DFT results

Slack's formula on r2SCAN+rVV10's elastic constants run on wurtzite gallium(III) nitride finished: lattice thermal conductivity at 300 K from the Slack model = 41.3 W/m-K [observed: thermal conductivity 2 W/(cm K) (300 K)]
DFT (r2SCAN) run on orthorhombic perovskite CaVO3 finished: highest magnetic moment on any atom = 0.81 Bohr magnetons, μ_0M = 0.22 T
DFT (r2SCAN) run on Mg4SiS6 (space group Cc) finished: ΔH_f = -1.41 eV atom⁻¹
r2SCAN+rVV10 run on Hf15SiO32 (space group P1) finished: magnetization M = 0.00 Bohr magnetons per atom
DFT (r2SCAN) run on AlRu2O6 (space group P321) finished: D_calc = 6.11 g/cm³, signed distance to the hull of all other phases (positive above) = 23 meV atom⁻¹, E_coh = 5.39 eV atom⁻¹, total density of states (TDOS) at E_F = 0.17 per eV per atom
DFT (r2SCAN) run on TiNb2C2 (01-18) (space group R-3m) finished: surface energy σ = 2.45 J/m^2
r2SCAN+rVV10 run on Ca2PbO4 (space group Pbam), (010) surface finished: surface energy σ = 1.41 J/m^2
r2SCAN+rVV10 run on CsSnSbTe3 (space group P21/m) finished: D_calc = 5.26 g/cm³, signed distance to the hull of all other phases (positive above) = 6 meV atom⁻¹, E_coh = 2.95 eV atom⁻¹